Computed values

- LiCdI3 (space group P-3m1): DD-r²SCANH with spin-orbit coupling excess of the least direct gap over the band gap by DD-r2SCANH 0.21 eV
- alpha-PbSnF4 (space group P4/nmm): DD-r²SCANH with spin-orbit coupling excess of the least direct gap over the band gap by DD-r2SCANH 0.21 eV
- Sr3Ge2O4Te3 (space group R3m): DD-r²SCANH with spin-orbit coupling excess of the least direct gap over the band gap by DD-r2SCANH 0.00 eV
- wurtz-stannite Li2CdGeS4: DD-r²SCANH with spin-orbit coupling excess of the least direct gap over the band gap by DD-r2SCANH 0.00 eV
- tetragonal HZO (HfZrO4) (space group P-4m2): DD-r²SCANH with spin-orbit coupling excess of the least direct gap over the band gap by DD-r2SCANH 0.08 eV
- monoclinic Cs2Ag2ZnP2 (space group C2/m): DD-r²SCANH with spin-orbit coupling excess of the least direct gap over the band gap by DD-r2SCANH 0.00 eV
- SiB3 (space group P2/m): DD-r²SCANH excess of the least direct gap over the band gap by DD-r2SCANH 0.04 eV
- Ag4SiO4 (space group P42/n): DD-r²SCANH with spin-orbit coupling excess of the least direct gap over the band gap by DD-r2SCANH 0.50 eV
- SrCO3 (space group R32): DD-r²SCANH with spin-orbit coupling excess of the least direct gap over the band gap by DD-r2SCANH 0.18 eV
- rhombohedral K3Sc(O2)3 (space group R-3c): DD-r²SCANH excess of the least direct gap over the band gap by DD-r2SCANH 0.00 eV
- orthorhombic Cs2Li2HfTe4 (space group C222): DD-r²SCANH with spin-orbit coupling excess of the least direct gap over the band gap by DD-r2SCANH 0.27 eV
- monoclinic CsBiP2O7 (space group Cm): DD-r²SCANH with spin-orbit coupling excess of the least direct gap over the band gap by DD-r2SCANH 0.41 eV
- hexagonal In3GaS4 (space group P-6m2): DD-r²SCANH with spin-orbit coupling excess of the least direct gap over the band gap by DD-r2SCANH 0.02 eV
- CsAs4O6Cl (space group P6/mmm): DD-r²SCANH with spin-orbit coupling excess of the least direct gap over the band gap by DD-r2SCANH 0.19 eV
- hexagonal lithium metaaluminate (LiAlO2) (space group P63mc): DD-r²SCANH excess of the least direct gap over the band gap by DD-r2SCANH 0.00 eV
- tetragonal potassium lanthanum fluoride (KLaF4) (space group P4/mmm): DD-r²SCANH with spin-orbit coupling excess of the least direct gap over the band gap by DD-r2SCANH 0.24 eV
- monoclinic Hg2OI (space group P2/m): DD-r²SCANH with spin-orbit coupling excess of the least direct gap over the band gap by DD-r2SCANH 0.08 eV
- Ba2CaUO6 (space group Fm-3m): DD-r²SCANH with spin-orbit coupling excess of the least direct gap over the band gap by DD-r2SCANH 0.01 eV
- gamma-CuBr (space group F-43m): DD-r²SCANH with spin-orbit coupling excess of the least direct gap over the band gap by DD-r2SCANH 0.00 eV
- orthorhombic LiSi2N3 (space group Cmc21): DD-r²SCANH excess of the least direct gap over the band gap by DD-r2SCANH 0.51 eV
- orthorhombic MgCuP (space group Pnma): DD-r²SCANH with spin-orbit coupling excess of the least direct gap over the band gap by DD-r2SCANH 0.91 eV
- cubic Li3TeF (space group Pm-3m): DD-r²SCANH with spin-orbit coupling excess of the least direct gap over the band gap by DD-r2SCANH 0.00 eV
- tetragonal Cs2PbBr4 (space group I4/mmm): DD-r²SCANH with spin-orbit coupling excess of the least direct gap over the band gap by DD-r2SCANH 0.00 eV
- cubic Na2Pb2S3 (space group I213): DD-r²SCANH with spin-orbit coupling excess of the least direct gap over the band gap by DD-r2SCANH 0.10 eV